DFT results

| Compound | Case | Method | net Bader charge of the reacting P atom at the saddle point [e] | net Bader charge of the reacting In atom at the saddle point [e] | net Bader charge of the reacting H atom at the saddle point [e] | net Bader charge of the reacting C atom at the saddle point [e] |
|---|---|---|---|---|---|---|
| otherwise bare InP(110) | reaction C2H5* + H* → C2H6(g) (recombinative desorption) at two bonded surface atoms (In-C2H5 and P-H), surface supercell of 1.47 nm² | r²SCAN+rVV10 | -0.77 | 1.01 | 0.04 | -0.34 |